Compound	Symmetry	Theory	Calculated band gap [eV]
B1 Lu1 Pd3	Pm$\bar{3}$m, cubic	HISS	0.00